Calculated properties

[DFT-r2SCAN] rhombohedral Pb3MgS2Se2 [R-3m], (10-10) facet, film 3.6 angstroms in thickness: electron affinity (EA) = 4.1 eV
[DFT-HSE06] trigonal Ti2SnO6 (titanium tin oxide) [P-31m], (10-11) facet, film 12.4 angstroms in thickness: electron affinity (EA) = 4.4 eV
[DFT-HSE06] Hg5S2Se2Te [I-4m2], (100) surface, 8.7 Å film: electron affinity (EA) = 4.5 eV
[DFT-PBEsol] orthorhombic Hg2CdSeTe2 [Cmc21], (1 0 0) facet, film 20.2 angstroms in thickness: electron affinity (EA) = 4.7 eV
[DFT-HSE06] HfPtS3Se, P substituting for Se in a sheet, 25% P (remark: doubtful): electron affinity (EA) = 5.3 eV
[DFT-PBEsol] orthorhombic Sc2S2Te [Immm], (0 1 0) facet, film 5.1 angstroms in thickness: electron affinity (EA) = 4.0 eV
[MS1] monoclinic Y2ScIn3Se6 (yttrium scandium indium selenide) [C2/m], (0 1 0) facet, film 18.0 angstroms in thickness: electron affinity (EA) = 2.8 eV
[BEEF-vdW] SnGe3 [C2], (100) surface, 10.4 Å film, hydrogen-capped: electron affinity (EA) = 4.1 eV
[PBEsol+D3(BJ)] cubic SrCaSi (strontium calcium silicide) [F-43m], (1 1 0) facet, film 12.9 angstroms in thickness: electron affinity (EA) = 2.9 eV
[SG4] ScOCl [Pmmn], sheet, 3 layers: electron affinity (EA) = 3.9 eV
[DFT-r2SCAN] monoclinic HgAg2GeS3Te [Cm], (0 1 0) facet, film 8.0 angstroms in thickness: electron affinity (EA) = 4.3 eV
[DFT-r2SCAN] monoclinic AlGa3SeTe5 [Cm], (0 1 0) facet, film 8.3 angstroms in thickness: electron affinity (EA) = 3.9 eV
[HISS+SOC] orthorhombic Bi2OSF2 [Pmc21], (1 1 0) facet, film 6.9 angstroms in thickness: electron affinity (EA) = 4.3 eV
[r²SCAN+D3(BJ)] rhombohedral Sn2PtS6 (tin platinum sulfide) [R-3], 2D form, 1-layer-thick film: electron affinity (EA) = 4.6 eV
[DFT-r2SCAN] half-Heusler RuVSb [F-43m], (1 1 0) facet, film 12.7 angstroms in thickness: electron affinity (EA) = 4.3 eV
[DFT-HSE06] trigonal TlCaSbCl6 [P312], (11-20) facet, film 3.5 angstroms in thickness: electron affinity (EA) = 3.9 eV